According to r2SCAN+rVV10 on rescaled rev-vdW-DF2 geometries, the Sb_Cu defect 4.1 Å below the Cu(111) surface (remark: the same calculation in rev-vdW-DF2 missed its lab check on pure metals) has a substitution energy (Sb taken from gaseous SbH3 minus 3/2 H2, Cu returned to solid Cu) of -0.59 eV.
According to RPBE on rescaled rev-vdW-DF2 geometries, Ru in place of one Mo atom 4.4 Å below the Mo(110) surface (remark: the same calculation in rev-vdW-DF2 missed its lab check on pure metals) has a substitution energy (Ru taken from solid Ru, Mo returned to solid Mo) of 0.59 eV.
According to rev-vdW-DF2, one C atom filling a single Al vacancy 4.1 Å beneath the Al/Co-terminated (110) facet of CoAl (carbon relaxes away from the ideal site) (remark: this method missed its lab check on pure metals) has a substitution energy (C taken from gaseous CH4 minus 2 H2, Al returned to solid Al) of 4.82 eV.
At the BEEF-vdW on rescaled rev-vdW-DF2 geometries level, the C_Ru defect 2.3 Å below the Ru(101̄1) surface (carbon relaxes away from the ideal site) (remark: the same calculation in rev-vdW-DF2 missed its lab check on pure metals; metastable, as a structure with a displaced host atom lies lower) shows a substitution energy (C taken from gaseous CH4 minus 2 H2, Ru returned to solid Ru) of 4.32 eV and a segregation energy (from the like site 4.4 Å deep, negative if this site is favored) of -0.21 eV.